Computed values

Calculations on ScTiV2B6 (Amm2, #38) with r2SCAN yield a compression modulus of 248 GPa. With r2SCAN, we obtain for Ce2O2(CN2) (P-3m1, #164) a compression modulus of 108 GPa. With r2SCAN, we obtain for double perovskite cesium sodium bismuth chloride a compression modulus of 21 GPa. Calculations on Hf2Ni2Sn (P42/mnm) with r2SCAN yield a compression modulus of 155 GPa. With r²SCAN+rVV10, we obtain for antimony pentoxide (C2/c, #15) a compression modulus of 159 GPa. Calculations on La2OS (R-3m, #166) with PBE yield a compression modulus of 96 GPa. With r2SCAN, we obtain for lithium thioantimonite (R3c, #161) a compression modulus of 31 GPa. With r2SCAN, we obtain for WReIrB6 (Cm, #8) a compression modulus of 314 GPa. Calculations on Fe3Ni (Fm-3m, #225) with r2SCAN yield a compression modulus of 186 GPa. With r2SCAN, we obtain for EuCoAl3Si (Cmcm, #63) a compression modulus of 88 GPa. Calculations on Pt6Sn2Si (P-62m) with r2SCAN yield a compression modulus of 182 GPa. With r2SCAN, we obtain for Ti2FeIr4Zn (P4/mmm, #123) a compression modulus of 243 GPa. Calculations on CrBe2C2 (P6_3/mmc, #194) (treated as non-magnetic) with r2SCAN yield a compression modulus of 260 GPa. Calculations on BaBe2N2 (I4/mcm, #140) with r2SCAN yield a compression modulus of 105 GPa. With r²SCAN+rVV10, we obtain for BaAg4TeSe2 (Cmcm) a compression modulus of 54 GPa. Calculations on niccolite (nickel arsenide) with PBE yield a compression modulus of 135 GPa. With r2SCAN, we obtain for LaZrGe (I4/mmm, #139) (treated as non-magnetic) a compression modulus of 66 GPa. Calculations on PrOs2 (Fd-3m, #227) with PBE yield a compression modulus of 192 GPa. Calculations on Ba3MgSi2O8 (P-3m1, #164) with r2SCAN yield a compression modulus of 103 GPa. Calculations on Ag7CuAs4O14Cl (Cc, #9) with r2SCAN yield a compression modulus of 68 GPa. Calculations on EuIr2P2 (P3221) with r2SCAN yield a compression modulus of 150 GPa. With r²SCAN+rVV10, we obtain for CsLiHg2Br6 (P1, #1) a compression modulus of 15 GPa. Calculations on MoIrBe (Pnma, #62) with r2SCAN yield a compression modulus of 252 GPa. With r²SCAN+U, we obtain for Al5CrO8(OH)2 (P1, #1) a compression modulus of 225 GPa. With r²SCAN+rVV10, we obtain for Ge2SiO6 (P2/m) a compression modulus of 93 GPa. Calculations on Be3SiO5 (Cmc2_1, #36) with r2SCAN yield a compression modulus of 179 GPa. With r2SCAN, we obtain for Li2OsSi3 (P6_3/mmc, #194) a compression modulus of 117 GPa. With PBE, we obtain for TbPt2Zn (P63/mmc) a compression modulus of 125 GPa. With r2SCAN, we obtain for LiYSi (P6_3/mmc, #194) a compression modulus of 68 GPa. With r2SCAN, we obtain for Eu2AlTaO6 (Fm-3m, #225) a compression modulus of 194 GPa. Calculations on RbCo2O3(TeO3) (R3, #146) with r²SCAN+rVV10 yield a compression modulus of 42 GPa. Calculations on Hf6CoGa2 (P-62m) with r2SCAN yield a compression modulus of 127 GPa.